First-principles data

At the DFT (PBE) level, cubic Li3Si (Fm-3m) shows a crystallographic density D_x of 1.40 g cm⁻³, an energy relative to competing phases of 43 meV/atom, a cohesive energy (E_coh) of 2.56 eV atom⁻¹ and a N(E_F) of 0.34 per eV per atom. At the DFT (r2SCAN) level, TiFeAs (F-43m) shows a crystallographic density D_x of 6.47 g cm⁻³, a cohesive energy (E_coh) of 4.58 eV atom⁻¹ and a N(E_F) of 0.359 per eV per atom. According to DFT (r2SCAN), tetragonal Bi2HfO4Te (P4/mmm) has a crystallographic density D_x of 9.98 g cm⁻³, an energy relative to competing phases of 110 meV/atom and a cohesive energy (E_coh) of 4.98 eV atom⁻¹. According to r2SCAN+U, orthorhombic CdVO3 (Pnma) has a crystallographic density D_x of 5.22 g cm⁻³ and an energy relative to competing phases of -14 meV/atom. According to DFT (r2SCAN), GdZrN2 (R-3m) has a crystallographic density D_x of 8.54 g cm⁻³, a cohesive energy (E_coh) of 6.72 eV atom⁻¹ and a N(E_F) of 0.25 per eV per atom. At the r2SCAN+rVV10 level, orthorhombic Rb2Ni3Se4 (Fmmm) shows a crystallographic density D_x of 5.10 g cm⁻³, an energy relative to competing phases of -57 meV/atom and a cohesive energy (E_coh) of 3.77 eV atom⁻¹. According to DFT (PBE), orthorhombic Be(HF2)F (I212121) has a crystallographic density D_x of 1.52 g cm⁻³, an energy relative to competing phases of 1 meV/atom and a cohesive energy (E_coh) of 4.46 eV atom⁻¹. At the DFT (PBE) level, hexagonal YNb3O6 (P6322) shows a crystallographic density D_x of 5.86 g cm⁻³, an energy relative to competing phases of -16 meV/atom and a cohesive energy (E_coh) of 7.11 eV atom⁻¹. According to DFT (PBE), cubic Li2ZnSi (F-43m) has a crystallographic density D_x of 3.23 g cm⁻³, an energy relative to competing phases of 23 meV/atom and a cohesive energy (E_coh) of 2.49 eV atom⁻¹. According to DFT (r2SCAN), orthorhombic LaCu5Ga3 (Cmcm) has a crystallographic density D_x of 7.59 g cm⁻³, a cohesive energy (E_coh) of 3.82 eV atom⁻¹ and a N(E_F) of 0.37 per eV per atom. According to DFT (r2SCAN), orthorhombic KScCl3 (Pnma) has a crystallographic density D_x of 2.45 g cm⁻³, a cohesive energy (E_coh) of 3.94 eV atom⁻¹ and a N(E_F) of 0.084 per eV per atom. At the DFT (r2SCAN) level, PtF2 (Pbca) shows a crystallographic density D_x of 9.69 g cm⁻³, an energy relative to competing phases of 324 meV/atom and a cohesive energy (E_coh) of 3.36 eV atom⁻¹. According to r2SCAN+rVV10, Hf2Se3S3 (Pm) has a crystallographic density D_x of 6.58 g cm⁻³, an energy relative to competing phases of 11 meV/atom and a cohesive energy (E_coh) of 5.14 eV atom⁻¹. At the DFT (PBE) level, Sr3AsN (Pnma) shows a crystallographic density D_x of 4.36 g cm⁻³, an energy relative to competing phases of -77 meV/atom and a cohesive energy (E_coh) of 3.52 eV atom⁻¹. At the DFT (r2SCAN) level, orthorhombic TaO2Br (Cmcm) shows a crystallographic density D_x of 6.84 g cm⁻³, an energy relative to competing phases of -12 meV/atom and a cohesive energy (E_coh) of 6.25 eV atom⁻¹. At the r2SCAN+rVV10 level, BaPb(BO3)2 (R-3) shows a crystallographic density D_x of 5.66 g cm⁻³, an energy relative to competing phases of 6 meV/atom and a cohesive energy (E_coh) of 5.87 eV atom⁻¹.